First-principles data

orthorhombic BaHfO8Pb5 (Immm, #71); HSE (remark: doubtful: the cell and its end members may not have kept one structure); alloy formation enthalpy from the Fm-3m parent compounds Ba6HfO8 and Pb6HfO8: -4.548 meV/atom
monoclinic GaNi4Ta (C2/m, #12); r²SCAN; formation enthalpy: -0.28 eV per atom
hexagonal ordered Ta0.5Nb0.5C (P-6m2, #187), Mn-on-Nb substitution, 1 out of 8; GGA-PBEsol; electronic DOS in a window of about ±0.4 eV centered on the Fermi energy: 0.418 states/eV per atom; spin polarization near the Fermi level: 4.47 %; net magnetic moment of the simulation cell (spin only): 2.733 μ_B; largest local spin magnetic moment μ_spin: 2.331 μ_B
trigonal ordered Ga0.75Al0.25As (P3m1, #156); r²SCAN; theoretical band gap: 1.08 eV [lab value: Ga0.75Al0.25As (alloy, F-43m): band gap = 1.81 eV (film, 300 K, direct, reflectivity)]
MgNiIn5 (P4/mmm), neutral Ni vacancy, 28-atom cell; r²SCAN; mean outward relaxation of the nearest neighbours around the defect: -0.031 Å; maximum host-atom displacement: 0.097 Å
PdIrTe3 (Cmc21), (010) surface, 10.4 Å film; PET-OMat-S (machine-learned potential); surface energy γ: 0.52 J/m^2
Mg5Y6Bi (Immm), neutral Y vacancy (next to 2 Bi, 6 Mg and 6 Y), 24-atom cell; r²SCAN+SOC; electronic DOS in a window of about ±0.4 eV centered on the Fermi energy: 0.820 states/eV per atom
monoclinic AlAu3In (P21/m, #11), (010)-oriented surface, thickness t = 8.5 Å; r²SCAN; surface energy γ: 0.81 J/m^2
rhombohedral CrV4 (R-3m, #166); r²SCAN; theoretical band gap: 0.00 eV
trigonal ordered AlP0.25As0.75 (P3m1, #156), (11-20)-oriented surface, thickness t = 6.0 Å; HSE; average nearest-neighbor distance: 2.392 Å; separation of the film's two opposite outermost atomic planes: 4.430 Å; separation of the closest pair of atoms: 2.302 Å
Hf3Ta2NbC6 (P-1), neutral Nb-on-Hf antisite (site 1 of 2), 24-atom cell, from the pure elements; GGA-PBEsol; E_f: 0.88 eV
orthorhombic AgLa2Mg4Pt (Amm2, #38), (010)-oriented surface, thickness t = 4.4 Å; HSE (remark: doubtful: it includes the strain energy of another functional's geometry); surface energy γ: 0.90 J/m^2
triclinic Hg2Mo2O7 (P-1, #2), W-on-Mo substitution (site 1 of 2), 1 out of 8; r²SCAN; cell length a: 7.084 Å; unit cell dimension b: 7.180 Å; unit-cell parameter c: 8.194 Å; mean dopant-site bond length (CN = 4): 1.828 Å; relative variation of the volume per atom: 0.030 %
monoclinic CaGa8Ni4 (C2/m, #12), neutral Ga vacancy (10-fold site), supercell size: 26 atoms; HSE; electronic DOS in a window of about ±0.4 eV centered on the Fermi energy: 0.306 states/eV per atom
orthorhombic GaMg6Zn (Amm2, #38), Cd-on-Ga substitution, 1 out of 8; MACE-MPA-0 (machine-learned potential); substitutional energy: 0.06 eV
monoclinic MnO8Rh2Te (P2/m, #10), neutral O vacancy (next to 2 Rh and 1 Te), supercell size: 24 atoms; PBEsol+DMFT; highest long-lived on-site d-electron moment in the paramagnetic (PM) phase: 2.965 μ_B; largest instantaneous d-electron local moment: 3.144 μ_B
monoclinic PtS2Se2Sn (C2/m, #12); rSCAN; hole eff. mass (directional harmonic avg.): 0.567 m_e; median photon energy hν for optical transitions: 3.724 eV
monoclinic ordered WSSe0.5Te0.5 (Cm, #8), two-dimensional (2D) nanosheet, 1 ML; HSE06+D3; theoretical Eg (direct): 2.042 eV
cubic AlCoNbNi (F-43m, #216), neutral Nb vacancy, supercell size: 32 atoms; TM; electronic DOS in a window of about ±0.4 eV centered on the Fermi energy: 0.784 states/eV per atom; spin polarization near the Fermi level: -12.18 %; net magnetic moment of the simulation cell (spin only): 7.396 μ_B; largest local spin magnetic moment μ_spin: 1.016 μ_B
Hg2SeTe (Pmn21); mBEEF; formation enthalpy: -0.23 eV per atom
monoclinic Bi2ClInS4 (C2/m, #12), (010)-oriented surface, thickness t = 3.9 Å; GGA-PBEsol; theoretical band gap: 2.22 eV
Mg3Zn2 (Immm); GGA-PBEsol; lowest zone-centre optic mode frequency (negative when imaginary): 79.30 cm⁻¹
monoclinic ordered Sn0.5Ge0.25Si0.25O2 (P2/m, #10); r²SCAN; hole eff. mass (directional harmonic avg.): 1.415 m_e; highest zone-center phonon frequency of the computed cell: 865.3 cm⁻¹
Cu2In (Cmcm); LDA; electronic DOS in a window of about ±0.4 eV centered on the Fermi energy: 0.272 states/eV per atom